bixbyite In2O3 (space group Ia-3), C on O's site, charge -1, 1 unpaired electron, no free-carrier scattering, 1e20 defects/cm³ by PBEsol (partly with r2SCAN force constants) + T-matrix and Boltzmann transport (remark: the same calculation in r2SCAN missed its lab check on dopants that give free carriers; the defect's scattering is probably a little low; leaves out scattering by the defect's spin or reorientation; the change in the bonds probably reaches beyond the atoms calculated) → lattice thermal conductivity at 300 K (free paths limited by boundaries to 20 nm) 3.38 W/(m K), lattice thermal conductivity at 300 K (free paths limited by boundaries to 100 nm) 5.49 W/(m K), lattice thermal conductivity at 300 K (free paths limited by boundaries to 1000 nm) 9.07 W/(m K)
ZnInGaO4 (space group R3m), phosphorus-for-oxygen substitution, orientationally averaged, ordered configuration, Ga3Zn1-coordinated O site, defect charge -1, 1×10²⁰ defects per cm³, scattering by free carriers not included by r2SCAN + T-matrix and Boltzmann transport (remark: this method missed its lab check on dopants that give free carriers; the real, disordered material conducts heat much less well) → lattice thermal conductivity at 300 K (with only the defect's mass change) 24.6 W/(m K)
3C-SiC (space group F-43m), gadolinium-for-carbon substitution, charge state +3, off-center Gd, free-carrier scattering neglected, defect concentration 1×10²⁰ cm⁻³ by r2SCAN + T-matrix and Boltzmann transport (remark: this method missed its lab check on dopants that give free carriers; the defect's scattering is probably a little low; may not be converged in the phonon mesh) → lattice thermal conductivity at 300 K (with only the defect's force-constant change) 197 W/(m K)
corundum (Al2O3), hydrogen-for-oxygen substitution, q = -1, H relaxed off-site to a vacancy–interstitial-like geometry, no electron–phonon scattering, defect density 1e20 cm⁻³, isotropic average by PBEsol (partly with r2SCAN force constants) + T-matrix and Boltzmann transport (remark: the same calculation in r2SCAN missed its lab check on dopants that give free carriers; the defect's scattering is probably a little low) → lattice thermal conductivity at 300 K (with only the defect's force-constant change) 27.1 W/(m K)